compound; symmetry; theory; result
LiTaO3; No. 12; r²SCAN; "conduction-band effective mass along the bc-plane normal 1.5 m0; me* along b 2.5 m0; electron effective mass me* along the c direction 31 m0"
Ho5S7; C2/m; r²SCAN; DOS at EF 0.11 per eV per atom
BaB2H6; R3m; r²SCAN+rVV10; "E_hull 40 meV atom⁻¹; cohesive energy Ec 3.66 eV per atom; calculated density 2.75 g/cm3"
Ni5SiBi; No. 123; r²SCAN; DOS(EF) (with SOC) 0.50 per eV per atom